DFT results

- monoclinic IGZO (InGaZnO4) (P2/m), (Li(Zn)–Sn(In)) defect complex, cation-ordered supercell, global-minimum configuration found per charge state: DFT-HSE06 (remark: the pair may not be bound; the supercell may bias an open shell's anisotropy; not checked against measurements) lowest eigenvalue of the elastic dipole tensor in charge state +2, with the Fermi level at the VBM (positive for lattice expansion) -3.7 eV, intermediate principal double-force moment of the defect (elastic dipole, positive = expansive), charge +2, Fermi level at the top of the valence band 0.4 eV, largest principal value of the elastic dipole tensor in charge state +2 with the Fermi level at the VBM (positive for lattice expansion) 9.9 eV
- single Ir adatom on fcc Co(100): transition-state theory on RPBE (remark: the same calculation in r2SCAN+rVV10 missed its lab check on barriers) Γ_hop per path in the easiest direction at 25 °C 2.4e-05 s⁻¹, Γ_hop per path in the easiest direction at 100 °C 0.062 s⁻¹, Γ_hop per path in the easiest direction at 250 °C 480 s⁻¹, Γ_hop per path in the easiest direction at 400 °C 68000 s⁻¹
- Mo3Si (Pm-3n), randomly placed Mo vacancies, 3.1 per 100 lattice sites, or 4% of the Mo sites: r2SCAN on PBEsol geometries N(EF) 0.47 states/(eV atom)
- CH3C(CH)CH2(ads) → CH3C(C)CH2(ads) + H(ads) on Al-terminated Al3Ta(110): RPBE//rev-vdW-DF2 activation energy (Ea) relative to the adsorbed reactant state 0.95 eV
- gas-phase reaction GaF3(py) → GaF3 + pyridine, py: pyridine: a collision-limit estimate on PBE0-D3(BJ) (remark: not checked against measurements) upper bound on log10(k∞/s⁻¹) at 200 °C -0.5, upper bound on log10(k∞/s⁻¹) at 300 °C 2.7, upper bound on log10(k∞/s⁻¹) at 400 °C 4.9
- surface reaction SiF3I(a) → SiF3(a) + I(a) on the Si termination of hexagonal MoSi2(10-11): RPBE//rev-vdW-DF2 (remark: the reactant is unbound in this method, so this means little) activation energy (Ea) relative to the adsorbed reactant state 0.58 eV
- clean TiN(100), inhibitor layer of butylsilane (bound by SiH3(nBu) → SiC4H11* + ½ H2), A = 1.78 nm² per cell: r2SCAN+rVV10 (remark: this method missed its lab check on layers' densities and losses; its electronic state is in doubt; the full layer is unfavourable at 200 °C and 100 Pa) coverage at saturation, defined by site exhaustion or by further molecules gaining over 0.5 eV less than the first 5.6 molecules per nm²
- asymmetric 21.8° grain boundary (1 -5 3)/(1 -17 5) (Σ21) in L12 Al3Sc: LAK + Landauer transport (remark: the same calculation in r2SCAN missed its lab check on pure metals' clean boundaries) Sharvin-corrected specific resistance 1.67 fΩ m², mean reflection coefficient for electrons arriving from the (1 -5 3) grain 48.5 %, mean reflection coefficient for electrons arriving from the (1 -17 5) grain 49.0 %, G/A (Landauer) 0.2923 ×10¹⁵ S/m²
- fluorinated α-phase Al2O3(0001) with 15.3 F per square nanometre, reaction Al* + 3 F* + 2 NMe3(g) → Al vacancy + AlF3(NMe3)2(g) at a top Al atom (originally bonded to 3 O and 3 F), surface area of 1.37 nm² per cell: HSE06-D3(BJ)//r2SCAN+rVV10 (remark: not checked against measurements) overall reaction energy per atom removed 1.67 eV
- single Ru adatom on the Mo(110) surface whose outermost layer is one-quarter Pd: transition-state theory on PBEsol with r2SCAN+rVV10's prefactor (remark: not checked against measurements; the added element's arrangement is assumed; the prefactor is assumed, and may be tenfold off) rate per path of the adatom exchange mechanism with a surface-layer atom at 25 °C 0.0017 s⁻¹, rate per path of the adatom exchange mechanism with a surface-layer atom at 100 °C 1.8 s⁻¹, rate per path of the adatom exchange mechanism with a surface-layer atom at 250 °C 5000 s⁻¹, rate per path of the adatom exchange mechanism with a surface-layer atom at 400 °C 410000 s⁻¹
- Cu(111)–Ir(111) junction of two fcc metals, stack given from the bottom upwards, 13:12 matched surface cells, coherency strain up to 1.7%, azimuthal misorientation 16° between successive crystals' close-packed rows: RPBE (remark: the same calculation in r2SCAN missed its lab check; an idealized interface) work of adhesion between lower copper and upper iridium 2.62 J m-2
- amorphous-phase Si3N4, reaction Si-N + H2S → Si-SH + H-N of one molecule with one Si-N bond, molecule still intact beside one typical 1.74 Å bond, original first shell of the target Si: 4 N, of the leaving N: 3 Si at 109° and 130° to the bond: r2SCAN+rVV10 (remark: a learned potential made the glass; other bonds change too) Bader atomic charge Q of the attacked silicon centre 3.10 e, partial charge (Bader) on the leaving N -2.28 e, Bader effective charge of the S atom originating from the molecule -0.08 e, transferred-H Bader charge 0.00 e
- C54 TiSi2 (Fddd), As on Si's site: DFT-r2SCAN (remark: not checked against measurements) Ω_rel 2.4 Å^3, formation energy sensitivity to equibiaxial tensile strain in the (001) plane, ∂E_form/∂ε -47 meV/%, strain derivative of the defect formation energy under uniaxial tension along [100] -22 meV/%
- anion dissociation (InOBr⁻ → InO + Br⁻, gas phase): ωB97M-V//ωB97X-D3(BJ) (remark: not checked against measurements) dissociation energy (T = 0 K) 1.45 eV
- HCHO(a) → HCO(a) + H(a) on the W(110) facet: r2SCAN+rVV10//rev-vdW-DF2 (remark: not checked against measurements) ΔE of reaction with adsorbates at infinite separation -0.68 eV
- hexagonal ruthenium (Ru) (P6_3/mmc), O atom adsorption on the (0001) surface, hcp-hollow adsorption of O at the close-packed B ledge (triangular riser), binding to 1 Ru at its foot and 2 in the terrace, line density 1/(8.1 Å), unreconstructed (01-19) vicinal face, terraces of mean width 10.5 Å bounded alternately by A and B ledges: DFT-PBEsol (remark: not checked against measurements; on a coarse k-mesh; may be a saddle) energy above the most favorable binding site at the step 0.56 eV
- cubic zinc selenide (ZnSe) (F-43m), intrinsic stacking fault (ISF) on (111), normal strain of +3% across the plane (positive = tensile), σ⊥ held at the resulting value and its work included: HSE06 on r2SCAN geometries electron potential-energy step across the fault, towards the cation face 0.015 eV
- a-SiO2 with 4.1 OH/nm², etch step (*O)3Si(OH) + HF(g) → (*O)2SiF(OH) + *OH (HF breaking the Si-O back bond, with a neighbouring group of the surface as the proton's relay), site with one Si atom initially bonded to four O atoms (1.60, 1.63, 1.64, 1.64 Å), 1.45 nm² surface cell: HSE06-D3(BJ)//r2SCAN+rVV10 (remark: r2SCAN+rVV10 missed its lab check on barriers; a higher saddle may lie on the way; a lower path may exist; one patch of a glass that a learned potential made; one site of one small amorphous model; the saddle covers only a later part of the step; the surface is metastable, as it has a lower form) energy barrier from the adsorbed state 2.49 eV, ETS relative to the separated reactants 1.92 eV
- reaction of SiCl(CH3)3 with SiH4 to form CH3SiCl(CH3)SiH3 and CH4 in the gas phase: transition-state theory with Eckart tunneling on CCSD(T)//ωB97X-D3(BJ) (remark: not checked against measurements) log₁₀ of the second-order rate constant (cm³ molecule⁻¹ s⁻¹) in the infinite-pressure limit at 100 °C -57.7, log₁₀ of the second-order rate constant (cm³ molecule⁻¹ s⁻¹) in the infinite-pressure limit at 200 °C -48.5, log₁₀ of the second-order rate constant (cm³ molecule⁻¹ s⁻¹) in the infinite-pressure limit at 300 °C -42.3, log₁₀ of the second-order rate constant (cm³ molecule⁻¹ s⁻¹) in the infinite-pressure limit at 400 °C -38.0
- amorphous multicomponent oxide with In, Ga and Zn cations in a mole ratio of 1:3:6, O atom (bonded to 1 Ga and 2 Zn; 2.82 Å from the defect) at an O vacancy (charge +2; the missing O was bonded to 1 Ga and 3 Zn; nearest metals Zn at 2.1 Å, Zn at 2.4 Å, Ga at 2.5 Å, Ga at 2.9 Å and Zn at 3.2 Å): DFT-r2SCAN (remark: such values missed their lab check; a learned potential made the glass; the structure isn't a minimum in HSE06; includes a lasting rearrangement of the glass) C_Q(¹⁷O) 5.83 MHz, asymmetry parameter of the nuclear quadrupole interaction 0.54
- a-HfO2 (6.7 OH/nm²), surface O atom (bonded to 3 Hf; 3.9 Å below the adsorbate-free surface's top heavy atom) beside intact adsorbed HfCp(NMe2)3, adsorbed at a surface density of 0.84 × 10¹⁴ per cm²: r2SCAN ΔSCF on r2SCAN+rVV10 geometries (remark: its lab check passed, but had no case like this; one small patch, and a learned potential made the glass; at best metastable, as a reacted form is lower; a bond of the surface opens) O 1s core-level binding energy (CLBE, from the surface's pre-adsorption vacuum level, aligned to one measured peak) 534.27 eV, EB(O 1s) − EB(substrate O 1s) -0.08 eV, O 1s core-level shift excluding final-state screening, relative to the same line of the substrate -0.14 eV, O 1s final-state shift vs. the substrate line 0.06 eV
- reaction Co(iPr-amd)* → Co(CH3CH(CH3)NC(CH3)NC(CH3)CH3)* + H* on Co/Si-terminated CoSi(100), iPr-amd: N,N'-diisopropylacetamidinate: optB88-vdW//rev-vdW-DF2 (remark: the same calculation in rev-vdW-DF2 missed its lab check; the barrier may be too low, as DFT didn't follow the whole path) activation energy (Ea) relative to the adsorbed reactant state 1.22 eV
- Si–C cleavage reaction of Si(OH)3-CH2SiH3 (a cluster modeling SiC or SiCO) with H3PO4 in water, extra explicit H2O: 3, etchant: 1 mol/L, mechanism: dissociative: ωB97M-V/SMD//B3LYP-D4 (remark: this method missed its lab check) gas-phase electronic contribution to the activation free energy at 25 °C 1.6 kJ/mol, ΔΔG‡_solv (continuum model, 25 °C) 76.1 kJ/mol, zero-point component ΔE_ZPE of the Gibbs activation energy at 25 °C 11.3 kJ/mol, thermal enthalpy contribution to ΔG‡ at 25 °C -2.9 kJ/mol, −TΔ‡S (25 °C) 61.4 kJ/mol
- the gas-phase addition MoO2Cl2 + H2O → MoO(OH)2Cl2: r2SCAN-D4//ωB97X-D3(BJ) (remark: not checked against measurements) enthalpy of activation at 298 K (singlet pathway, from separated reactants) 54.5 kJ/mol
- diffusion of the Co vacancy along the coincidence interface of Si-terminated CoSi2(111) with Ta-terminated WC-type TaN(0001), 7:12 heterointerface supercell, azimuthal angle 10.9°, misfit strain of -2.2% and -2.2% accommodated in TaN: DFT-r2SCAN (remark: this method missed its lab check; an idealized interface) [-101] migration barrier 3.05 eV, [1-21] migration barrier 3.05 eV, lowest-direction migration energy relative to bulk 0.43 eV, migration barrier in the easiest direction minus the bulk's, plus the segregation energy -0.21 eV
- the gas-phase reaction SnMe3(NCO) → SnMe3 + NCO: CCSD(T)//PBE0-D3(BJ) (remark: not checked against measurements) bond dissociation enthalpy (BDE) at 298 K 409.7 kJ/mol
- wz-Al0.67Sc0.33N alloyed with P at an anion fraction of 4.17%, fully relaxed Al32Sc16P2N46 supercell, one special quasi-random structure: r2SCAN+rVV10 (remark: this method missed its lab check) optical dielectric constant normal to the c-axis 5.17, ε∞ (E ∥ c) 5.54
- aqueous [Pd(H2O)4]²⁺, square planar, singlet: B3LYP-D4/C-PCM with 12 explicit outer waters (remark: a structure keeps a stray imaginary mode) average Pd–OH₂ bond length 2.038 Å, average number of hydrogen bonds donated to outer-sphere water molecules 8, mean number of hydrogen bonds donated to the solute by outer-shell water molecules 2
- wurtzite aluminum nitride (P6_3mc), Au(Al), charge state +1, 3 unpaired electrons: DFT-r2SCAN Au-N bond length (4 nearest N atoms) 2.12 Å, Au–N bond-stretching stiffness for each of the 4 N atoms closest to Au 5.3 eV/Å²
- gaseous PN, name: phosphorus mononitride: ωB97M-V//ωB97X-D3(BJ) (remark: not checked against measurements) adiabatic ionization potential 11.86 eV, vertical electron affinity (VEA) 0.03 eV, AEA 0.13 eV, vertical detachment energy of the anion 0.23 eV
- Σ41 (540)[001] symmetric tilt grain boundary in fcc Ir: LAK + Landauer transport (remark: the same calculation in r2SCAN missed its lab check) Sharvin-corrected specific resistance 0.322 fΩ m², R̄ 39.1 %, G/A (Landauer) 1.215 ×10¹⁵ S/m²
- the reaction Al(CH3CH(CH2)CH3)3I* → Al(CH3CH(CH2)CH3)3* + I* on Al-terminated θ-CuAl2(001): RPBE//rev-vdW-DF2 (remark: this method puts whole depositions too far uphill) ΔE of reaction with adsorbates at infinite separation 0.03 eV